According to r2SCAN+U, Fe2GeO4 (Pnma) has a ΔE_f of -1.7 eV/atom. At the HSE06 hybrid DFT level, Ca3O7Ti2 (Cmc21) shows a ΔE_f of -3.2 eV/atom. Experimentally, it has a formation enthalpy of -4004 kJ/mol (298 K). According to r2SCAN+rVV10, As4Ga2MgSi (I-42m) has a ΔE_f of -0.4 eV/atom. At the r2SCAN+rVV10 level, AsHgInTe (R3m) shows a ΔE_f of -0.2 eV/atom.